| formula | symmetry | case | theory | remark | ⁹¹Zr Fermi contact term A$_{iso}$ [MHz] |
|---|---|---|---|---|---|
| HZO | Pc, no. 7 | Sc replacing Hf, polar orthorhombic phase, Hf and Zr in alternate (001) planes, charge +1, spin 1, about C1 symmetry, nucleus: Zr with 7 O at 2.10 to 2.24 Å, 2.16 Å from the atom with the most spin | r²SCAN on HSE06 geometries | a lower, rearranged state exists; the isotropic part is numerically unsure by about 3 MHz; the isotropic part lacks core polarization; in a test radical the isotropic part was over 25% off the all-electron value | 5.69 |